amorphous SiO2 with 4.1 OH per 100 Å² of surface, reaction [C6H5O]* + Ru(tmm)(CO)3 → [C6H5O]Ru(tmm)(CO)2* + CO (Ru(tmm)(CO)3 = tricarbonyl(trimethylenemethane)ruthenium) at a full inhibitor layer of phenol (bound by phenol + OH* → C6H5O* + H2O; 4.1 per nm²), 1.45 nm² supercell, gas pressure 10 Pa; transition-state theory on ωB97M-V//r²SCAN+rVV10 (remark: not checked against measurements; from a constrained structure, not a true saddle; one patch of a glass that a learned potential made; the slab has a lower form; with estimated vibrations); Arrhenius activation energy of the reaction from the adsorbed state (250 °C): 4.42 eV; log10 of the rate constant of the reaction from the adsorbed state in s⁻¹ (250 °C): -30.7; log10 of the reaction probability per collision (250 °C): -43.1